Simulation summary

According to r²SCAN on r²SCAN+rVV10 geometries, an O atom (in H5O3Si2; bonded to O and Si; accepting an H bond from O) of the adsorbed product of the step O-SiH2(SiH3)* + O3 → O-SiH(SiH3)(OOOH)* (earlier: Si3H8 binds at O-H and loses SiH3 as SiH4) on low-cristobalite SiO2 (101) facet terminated by single silanols at 4.9/nm² (coverage 0.61 per nm²) (remark: the product may have lower forms) has an atoms-in-molecules (AIM) charge on O in the ground state of -0.85 e.